r2SCAN run on Hf4CN3 in Cmmm finished: volume = 11.7 Å³/atom
r2SCAN run on SiZr2N in Immm finished: mass density = 5.938 g/cc, mean NN distance = 2.071 angstrom, length of lattice vector a = 3.342 angstrom, b-axis lattice constant = 3.706 angstrom, unit-cell parameter c = 10.14 angstrom, Si-site bond length averaged over the 2 nearest neighbours = 1.853 angstrom